DFT results

Within LDA, TiReS₃Se (P3m1) (fixed WReS₃Se cell) is found to have a density of states within about 0.2 eV of the Fermi level of 0.756 states/eV per atom, a spin polarisation near the Fermi level of 10.37 % and a largest spin moment on one atom of 0.282 μB. Ni₄Al₂BiSb (Pm) (uniaxial strain ∥ [001]: +1%) was studied in r2SCAN, where its density of states within about 0.2 eV of the Fermi level equals 0.388 states/eV per atom. SiTiN₂ (R-3m) (pressure: 15 GPa) was studied in PBEsol, where its density of states within about 0.2 eV of the Fermi level equals 0.139 states/eV per atom. Within PBEsol, NaLaMn₂O₆ (P4/mmm) (spin polarization neglected) is found to have a density of states within about 0.2 eV of the Fermi level of 0.767 states/eV per atom and an energy relative to the ferromagnetic start of 532.1 meV per Mn atom. Within LAK, YCd₃ (Fm-3m) (pressure: 3 GPa) is found to have a density of states within about 0.2 eV of the Fermi level of 0.284 states/eV per atom and a mean Fermi velocity of 9.284 10⁵ m/s. Within PBE, Ba₃Hf₃Al₂P₂ (P-4m2) is found to have a density of states within about 0.2 eV of the Fermi level of 1.510 states/eV per atom. Within PBE, ordered NiGe₀.₅Si₀.₅ (P2₁/m) is found to have a density of states within about 0.2 eV of the Fermi level of 0.316 states/eV per atom. TiNbMoSi6 (P2) (+2.25% biaxial strain in the (001) plane, other dimensions held) was studied in LAK, where its density of states within about 0.2 eV of the Fermi level equals 0.296 states/eV per atom.